Simulation summary

With rev-vdW-DF2, we obtain for Ni substituted for one Ti atom 4.2 Å below the TiN(100) surface a height of Ni above the clean surface's top atoms of -4.57 Å, a displacement of Ni from the lattice site of 0.48 Å, a distance from Ni to the nearest N of 1.93 Å, a distance from Ni to the nearest Ti of 2.61 Å, a Bader charge of Ni of 0.59 e and a largest displacement of a host atom of 0.14 Å.